DFT results

formula & case & method & remark & electronic reaction energy [eV] & reaction free energy with each gas at 1 bar (200 °C) [eV] & reaction free energy with each gas at 1 bar (300 °C) [eV] & reaction free energy with each gas at 1 bar (400 °C) [eV] \\
\hline
reaction Cu(hfac)(vtms)(g) + 8 O3(g) + 5/2 H2(g) → Cu(s) + vtms(g) + 5 CO2(g) + 8 O2(g) + 6 HF(g) & hfac: hexafluoroacetylacetonate, vtms: vinyltrimethylsilane, SiC5H12 & optB88-vdW//rev-vdW-DF2 & this method missed its lab check, putting depositions too far uphill & -30.10 & -36.02 & -37.31 & -38.59 \\
reaction Hf(N(CH3)2)4(g) + SiH2Cl2(g) → HfSi(s) + 4 CH3NCH2(g) + 2 H2(g) + 2 HCl(g) & - & r2SCAN+rVV10//rev-vdW-DF2 & this method missed its lab check, putting depositions too far uphill & 7.07 & 2.50 & 1.69 & 0.88 \\
the reaction 2/3 Al(CH3)3(g) + MoO2I2(g) → Mo(s) + 2/3 AlI3(g) + 2 CO(g) + 3 H2(g) & - & RPBE//rev-vdW-DF2 & this method missed its lab check, putting depositions too far uphill & 3.07 & 0.22 & -0.26 & -0.74 \\
the reaction Co(acac)2(g) + 5 SiH2Cl2(g) → CoSi2(s) + 3 SiCl2(g) + 3 C2H2(g) + 4 CO(g) + 7 H2(g) + 4 HCl(g) & acac: acetylacetonate & optB88-vdW//rev-vdW-DF2 & this method missed its lab check, putting depositions too far uphill & 18.86 & 7.04 & 4.94 & 2.82 \\
reaction Ru(CH3)Cp(CO)2(g) + 23/4 NH3(g) → Ru(s) + 23/4 HCN(g) + 2 CO(g) + 37/4 H2(g) + 1/4 CH4(g) & - & optB88-vdW//rev-vdW-DF2 & this method missed its lab check, putting depositions too far uphill & 12.77 & 3.80 & 2.39 & 0.97 \\
reaction Ti(CH3)Cl3(g) → 1/4 TiC(s) + 3/4 TiCl4(g) + 3/4 CH4(g) & - & rev-vdW-DF2 & this method missed its lab check, putting depositions too far uphill & -0.89 & -1.03 & -1.05 & -1.08 \\
reaction WOF4(g) + 2 NH3(g) → W(s) + N2(g) + H2O(g) + 4 HF(g) & - & optB88-vdW//rev-vdW-DF2 & this method missed its lab check, putting depositions too far uphill & 4.06 & 1.94 & 1.53 & 1.13 \\
reaction Ti(CH3)2Cp2(g) + 2/3 Si3H8(g) → TiSi2(s) + 2 CpH(g) + 1/2 C2H4(g) + 5/3 H2(g) + CH4(g) & - & RPBE//rev-vdW-DF2 & this method missed its lab check, putting depositions too far uphill & -0.81 & -2.92 & -3.35 & -3.77 \\
the reaction Ir(hfac)(CO)2(g) + 5/4 N2H4(g) → Ir(s) + CF3CHO(g) + 2 HCN(g) + 3 CO(g) + 1/4 N2(g) + 3 HF(g) & hfac: hexafluoroacetylacetonate & rev-vdW-DF2 & this method missed its lab check, putting depositions too far uphill & 3.36 & -2.54 & -3.64 & -4.73 \\
reaction 5 Mo(N(CH3)2)4(g) + Si3H8(g) → Mo5Si3(s) + 14 HN(CH3)2(g) + 6 CH3NCH2(g) & - & RPBE//rev-vdW-DF2 & this method missed its lab check, putting depositions too far uphill & -7.35 & -17.21 & -19.28 & -21.32 \\
reaction 7/3 Al(C2H5)3(g) + RuCl4(g) → RuAl(s) + 4/3 AlCl3(g) + 7 C2H4(g) + 7/2 H2(g) & - & optB88-vdW//rev-vdW-DF2 & this method missed its lab check, putting depositions too far uphill & -0.90 & -6.99 & -8.06 & -9.11 \\
reaction CoCp2(g) + 20 H2O(g) → Co(s) + 10 CO2(g) + 25 H2(g) & - & RPBE//rev-vdW-DF2 & this method missed its lab check, putting depositions too far uphill & 6.63 & -4.52 & -5.95 & -7.45 \\